Simulation summary

When a substitutional Ta impurity at the Cu site (site 2 of 2) in kesterite ZnCu2GeTe4 (1 in every 8 substituted) is calculated with HSE06 (remark: doubtful: the moment doesn't fit the electron count, so bands are partly filled on this k-mesh), the computed occupied-unoccupied gap is 0.000 eV, the net spin magnetic moment per cell is 0.750 μ_B and the largest single-site spin moment (m_max) is 0.942 μ_B.
We ran r2SCAN+rVV10 on a neutral Mn monovacancy in Pd6MnHf (P4/mmm) (periodic cell with 32 atoms) and found that its density of states within about 0.4 eV of the Fermi energy is 0.712 states/eV per atom, its spin polarisation in the vicinity of the Fermi level is -1.53 %, its net spin magnetic moment per cell is 13.97 μ_B and its largest single-site spin moment (m_max) is 4.332 μ_B.